Simulation summary

| Formula | Space group | Method | Result | experimental value |
|---|---|---|---|---|
| ZrTaP | P4/nmm | DFT (PBE) | ρ 9.67 g/cm³; energy relative to competing phases 124 meV per atom; cohesive energy per atom 6.86 eV atom⁻¹; DOS at E_F 0.58 per eV per atom | - |
| Na2MnO3 | C2/m | r²SCAN+U | ρ 4.00 g/cm³; energy relative to competing phases -75 meV per atom | - |
| chalcopyrite CuGaS2 | I-42d | r2SCAN meta-GGA | ρ 4.40 g/cm³; energy relative to competing phases -68 meV per atom | density 4.4 g/cm³ (gallite, calculated from lattice constants, X-ray cell) |
| orthorhombic LiTl2VO4 | Cmc2_1 | r²SCAN+rVV10 | ρ 6.88 g/cm³; energy relative to competing phases 40 meV per atom; cohesive energy per atom 4.78 eV atom⁻¹ | - |
| BaP7 | P-1 | r²SCAN+rVV10 | ρ 2.74 g/cm³; energy relative to competing phases 75 meV per atom; cohesive energy per atom 3.76 eV atom⁻¹ | - |
| orthorhombic MnAgZn | Pnma | r2SCAN meta-GGA | ρ 8.10 g/cm³; energy relative to competing phases 70 meV per atom; cohesive energy per atom 2.53 eV atom⁻¹; DOS at E_F 0.32 per eV per atom | - |
| orthorhombic Co(OH)2 (cobalt dihydroxide) | P2_12_12_1 | r2SCAN meta-GGA | ρ 2.95 g/cm³; energy relative to competing phases 55 meV per atom; cohesive energy per atom 4.07 eV atom⁻¹ | Co(OH)2 (β, C6 type, P-3m1): density 3.81 g/cm³ |
| trigonal CsRu(PO4)2 | P-3c1 | r2SCAN meta-GGA | ρ 3.78 g/cm³; energy relative to competing phases -12 meV per atom; cohesive energy per atom 5.04 eV atom⁻¹ | - |
| tetragonal Ni12P5 | I4/m | DFT (PBE) | ρ 7.55 g/cm³; energy relative to competing phases -14 meV per atom; cohesive energy per atom 4.87 eV atom⁻¹; DOS at E_F 0.61 per eV per atom | density 7.64 g/cm³ (X-ray) |
| K3Na2Mn3F12 | Pmm2 | r²SCAN+U | ρ 3.23 g/cm³; energy relative to competing phases 30 meV per atom; DOS at E_F 0.31 per eV per atom | - |
| MnCoNiSb | F-43m | DFT (PBE) | ρ 8.93 g/cm³; energy relative to competing phases 120 meV per atom; cohesive energy per atom 4.12 eV atom⁻¹; DOS at E_F 1.04 per eV per atom | - |
| tetragonal Na2Mn2SbAs | P4mm | r2SCAN meta-GGA | ρ 4.32 g/cm³; energy relative to competing phases 14 meV per atom; cohesive energy per atom 2.92 eV atom⁻¹ | - |